D022 titanium trialuminide by rev-vdW-DF2 in VASP -> formation energy -0.40 eV per atom; vs expt.: formation enthalpy -34 kcal/mol
a-In-Ga-O (cation ratio In:Ga = 1:2), Ga atom (bonded to 5 O; 3.79 Å from the defect) at interstitial H (charge -1; as H on metal; nearest metals Ga at 1.5 Å, In at 3.0 Å, In at 3.0 Å, Ga at 3.1 Å and Ga at 3.2 Å) by r2SCAN meta-GGA (remark: not checked against measurements; a learned potential made the glass; usually not the lowest form at this charge; without the cell's charged background, about 0.2 eV higher per unit of positive charge; with the core hole its sign may differ) -> initial-state Ga 1s binding-energy shift (relative to its element's mean in the defect-free film) -0.34 eV, initial-state Ga 1s binding-energy shift (relative to the same atom without the defect) -0.10 eV